When a Zn atom (bonded to 3 O and 1 H; to 4 O without the defect; 1.65 Å from the defect) at an O vacancy holding one H (charge -1; as H on metal; the missing O was bonded to 1 Ga and 2 Zn; nearest metals Ga at 1.5 Å, Zn at 1.7 Å, Zn at 1.8 Å, Zn at 2.7 Å and Ga at 3.3 Å) in amorphous mixed oxide of indium, gallium and zinc in the atomic proportions 1:3:6 is calculated with HSE06 on r2SCAN geometries (remark: such values missed their lab check; a learned potential made the glass; metals trap two of the electrons, and in HSE06 such forms are almost never as stable as charge +1), the zinc-67 quadrupolar coupling C_Q is 19.2 MHz.

We ran r2SCAN on an O atom (bonded to 1 In and 2 Ga; 3.00 Å from the defect) at an O vacancy (charge 0; the missing O was bonded to 1 In, 1 Ga and 2 Zn; nearest metals Ga at 1.4 Å, Zn at 1.4 Å, In at 2.5 Å, Zn at 2.7 Å and Zn at 3.4 Å) in amorphous mixed oxide of indium, gallium and zinc in the atomic proportions 1:3:2 (remark: not checked against measurements; a learned potential made the glass; with the core hole its sign may differ) and found that its initial-state ΔBE(O 1s) vs. the O mean in the defect-free film is -0.20 eV and its ΔEB(O 1s, initial state) with respect to the same site in the defect-free cell is -0.18 eV.

We ran ωB97M-V/SMD//B3LYP-D4 on the second transition state in the aqueous cleavage of the Si-N bond of Si(NHSiH3)2F-NHSiH3 (a cluster model of silicon nitride) by water (helped by NH4⁺) (3 further explicit waters, etchant at 1 mol/L, associative path; at this point: H transfer) and found that its Si–N(leaving group) Wiberg bond index is 0.58, its IAO-derived charge of the silicon center is 1.79 e and its IAO charge q(N) of the leaving atom is -1.03 e.

When a shorted thin-film capacitor of wurtzite-structured AlN(0001) with N-terminated NbN(111) as top and bottom electrodes (8 cation planes thick, rock-salt NbN strained to fit the film, abrupt single-domain model) is calculated with TASK on r2SCAN+rVV10 geometries (remark: the same calculation in r2SCAN+rVV10 missed its lab check; an electrode reconstructed; includes any change in the interface's bonding), the n-type SBH difference between polarization states (away from minus toward the electrode) is 1.14 eV.

We ran vdW-DF2 on Si2H6 on clean TiN(100) (coverage 0.86 per nm², intact) and found that its minimum Si-N distance between adsorbate Si and surface N is 1.78 angstrom.

When the reaction La-O + HF → La-F + H-O of one molecule with one La-O bond in La2Si2O7 (amorphous) (at one 2.51 Å bond picked as typical, with the attacked La bonded to 7 O, and the leaving O to 1 Si and 2 La at angles of 97° and 136° to the bond) is calculated with PBE0-D3(BJ) on r2SCAN+rVV10 geometries (remark: a learned potential made the glass), the calculated supercell bandgap at the Γ point prior to insertion of the molecule is 6.96 eV.

When adsorbed HBr on bare Cu(100) (coverage 0.99 per nm², intact) is calculated with r2SCAN+rVV10 (remark: at best metastable, as a reacted form is lower in r2SCAN+rVV10), the adsorption-induced deformation energy of the surface is 0.00 eV, the deformation energy of the adsorbate is 0.01 eV, the interaction energy of adsorbate and substrate frozen in their adsorbed geometries is -0.31 eV, the non-local van der Waals contribution to the adsorption energy is -0.16 eV, the ΔZPE of adsorption is 0.01 eV and the maximum harmonic frequency of the adsorbate is 2439 1/cm.

When an As-for-O substitution (As_{O}) in bixbyite Sc2O3 is calculated with DD-RSH-CAM, the dNN(As–O) at q = +1 is 1.86 angstrom, the displacement of As from the lattice site in charge state +1 is 0.90 angstrom, the dNN(As–Sc) at q = -1 is 2.37 angstrom and the displacement of As from the lattice site in charge state -1 is 0.54 angstrom.